According to r2SCAN meta-GGA, the coherent (111) twin boundary in CdSe (cadmium(II) selenide) (F4̄3m) (rotational twin) has a normal displacement across the fault (positive for expansion) of 0.002 Å and a change in electron potential energy across the fault in the direction of the cation face of 0.026 eV.